Simulation summary

With r2SCAN+rVV10, we obtain for K2NaBP2 (space group P4/mbm) a theoretical VBM–CBM gap of 1.16 eV.

Calculations on Ag2BaSe2 (space group P-3m1) with r2SCAN+rVV10 yield a magnetic moment per atom of 0.00 μB per atom.

Calculations on vacancy-ordered double perovskite Cs2HfBr6 (space group Fm-3m) with r2SCAN+rVV10 yield a larger of the average electron and hole effective masses of 1.77 m0 and a ratio of the larger to the smaller of the average electron and hole effective masses of 1.06.

With hybrid DFT (HSE06), we obtain for NaSnCl3 (space group R3c) a theoretical Eg^dir of 4.56 eV and a crystallographic density Dx of 2.61 g/cm³.

With r2SCAN+D3, we obtain for SrBiO2Cl (space group Cmcm) a total width of the hyperbolic bands of 268 1/cm and a lowest optical phonon frequency of 86 1/cm.

Calculations on YThC4 (space group P4/mmm) with DFT (r2SCAN) yield a magnetic moment per atom of 0.00 μB per atom.

With at 0 K, r2SCAN, we obtain for Li2CaSiO4 (space group I-42m) a largest linear electro-optic coefficient at constant strain of 0.68 pm/V, a maximum clamped electro-optic figure of merit n³r of 3.3 pm/V and a maximum ratio of clamped n³r to the dielectric constant in the field direction of 0.28 pm/V.

Calculations on BaPtAs2 (space group Cmcm) with DFT (r2SCAN) yield a crystallographic density Dx of 8.52 g/cm³, an energy above the convex hull of competing phases of 27 meV atom⁻¹, an atomisation energy per atom of 4.33 eV per atom and a N(EF) of 0.32 per eV per atom.

With DFT (r2SCAN), we obtain for AgBi2 (space group I4/mcm) a cell volume per atom of 26.6 A^3/atom.

Calculations on MgRhSi (space group Pnma) (wavelength: 633, thickness: 10) with DFT (PBEsol) yield a smallest eigenvalue of the plasma frequency tensor of 3.56 eV, a middle principal plasma frequency normalised by the highest of 0.71, a spectral reflectance at 633 nm of 57 %, a LSPR quality factor −ε′/ε″ (λ = 633 nm) of 0.30, a L* colour parameter of 77 and an a* value of 5.

With DFT (PBEsol), we obtain for LaCuGe2 (space group Cmcm) a phonon-limited TCR at 300 K of 0.35 % per K.

With DFT (LDA), we obtain for Tc4Rh3B2C2 (space group Fmmm) a TDDFT absorption depth at 30.4 nm of 12.4 nm, a TDDFT absorption depth at 58.4 nm of 5.1 nm, a 30.4 nm reflectivity calculated with time-dependent DFT of 1.23 % and a 58.4 nm reflectivity calculated with time-dependent DFT of 26.4 %.

With r2SCAN+rVV10, we obtain for Rb4MnZr2Cl12 (space group R-3m) (remark: the magnetic order is undecided) a magnetic moment per atom of 0.00 μB per atom.

With G0W0 from r2SCAN, we obtain for cubic LaOF (space group F-43m) a G0W0-corrected r2SCAN minimum direct band gap of 7.58 eV and a r2SCAN-based G0W0 direct–fundamental gap difference of 0.00 eV.

Calculations on Pb3InPSe3 (space group R3m) with rev-vdW-DF2 yield a crystallographic density Dx of 7.20 g/cm³ and an energy above the convex hull of competing phases of 67 meV atom⁻¹.

With r2SCAN, from the optical spectrum, we obtain for Ag4TeS7 (space group R3) a plasma frequency of the conduction electrons of 4.04 eV.